First-principles data

Formula	Space group	Theory	Mean K Bader volume [Å3]	Mean Er Bader volume [Å3]	Mean O Bader volume [Å3]
KErO₂	R-3m, no. 166	r2SCAN	18.2	13.0	15.5